4H-carborundum, Al_Si-Oᵢ, 4H polytype, charge 0, spin 1/2, on the quasi-cubic site of Si, about Cs symmetry, nucleus: C with 4 Si at 1.86 to 1.90 Å, 2.84 Å from the atom with the most spin, mean of 2 alike by r²SCAN on HSE06 geometries (remark: in a test radical the isotropic part was over 25% off the all-electron value) → A_iso(¹³C) 20.4 MHz, dipolar ¹³C hyperfine coupling constant T (A∥ = a_iso + 2T) 4.19 MHz
carbon [Fd-3m], F_C, charge +2, spin 1/2, about C3v symmetry, nucleus: C with 4 C at 1.53 to 1.57 Å, 2.31 Å from the atom with the most spin, mean of 6 alike by DD-PBE0 on HSE06 geometries → A_iso(¹³C) 11.8 MHz, dipolar ¹³C hyperfine coupling constant T (A∥ = a_iso + 2T) 1.40 MHz, local spin population from Voronoi analysis 0.011 electrons